Simulation summary

Task: estimate the PET-OMat-S (machine-learned potential) result for V9Re4 in R-3m.
Answer: shear modulus (Hill average) 71.26 GPa, Young's modulus (Hill average) 193.8 GPa, elastic constant C11 340.8 GPa, elastic constant C12 171.3 GPa, elastic constant C13 180.1 GPa and elastic constant C33 333.2 GPa

Task: estimate the MACE-MPA-0 (machine-learned potential) result for Ta3W3Mo2 in Cmm2.
Answer: shear modulus (Hill average) 98.59 GPa, Young's modulus (Hill average) 266.1 GPa, Poisson's ratio (Hill average) 0.349, longitudinal speed of sound in a polycrystal 5.163 km/s, transverse speed of sound in a polycrystal 2.484 km/s and elastic Debye temperature 325.2 K